First-principles data

[PBE] SnSi2O6 (space group C222), on the lattice of GeSi2O6 (remark: doubtful): hole conductivity effective mass (directional harmonic mean) = 2.086 m0
[HSE06@PBE] S3Se3Sn8Te2 (space group No. 6), uniaxial strain ε = -1.5% along [100]: calculated E_g^dir = 0.858 eV
[r²SCAN] Ba2O6SnTi (space group No. 123), (001) plane strained biaxially by -1.6%: strain-induced change in total energy = 7.619 meV/atom, mean biaxial stress (tension positive) = -5.867 GPa
[PBE+U] AsNiO4Tl (space group No. 15): maximum local spin moment = 1.790 μB
[PBE] Sr2HfPbO6 (space group P4/mmm): mass density = 7.331 g/cc, mean nearest-neighbor separation = 2.254 angstrom, length of lattice vector a = 4.210 angstrom, c = 8.397 angstrom, mean distance between the hafnium site and the 6 closest atoms = 2.083 angstrom
[PBEsol] Ba3O9SnTi2 (space group No. 35), uniaxial strain ε = +2.4% along [010]: V/N = 13 Å^3/atom
[rev-vdW-DF2] Pt3Se8Ti (space group No. 12), (100) plane strained biaxially by +2.4%: density of electronic states g(E) within roughly 0.4 eV on either side of the Fermi level = 0.364 states/eV per atom, strain-induced change in total energy = 10.11 meV/atom, mean biaxial stress (tension positive) = 3.155 GPa
[PET-OMat-S (machine-learned potential)] GePbCSn (space group P3m1), -1.5% biaxial strain in the (0001) plane: strain-induced change in total energy = 3.996 meV/atom, mean biaxial stress (tension positive) = -1.743 GPa
[PBEsol] Ba2CrS6V (space group No. 164): mass density = 4.505 g/cc, mean nearest-neighbor separation = 2.532 angstrom, length of lattice vector a = 6.602 angstrom, c = 5.565 angstrom, mean distance between the chromium site and the 6 closest atoms = 2.338 angstrom
[LDA] L12 MnPt3, pressure: 1.5 GPa: magnetic moment = 1.0 μ_B/atom; vs measured: MnPt3 (Cu3Au type, Pm-3m) at ambient pressure: saturation moment per atom 1.01 μB (0 K, ordered state)
[PBE+D3(BJ)] ordered W0.25Mo0.75S2 (space group No. 8), uniaxial ε_[001] = +1.5%, ε_⊥ = 0 (remark: without LO-TO splitting): top zone-centre optical mode = 464 cm^-1
[PBEsol] C3Si2Sn (space group No. 119), (001) in-plane biaxial strain of +2.4%, no out-of-plane cell relaxation: average electron effective mass = 0.30 m0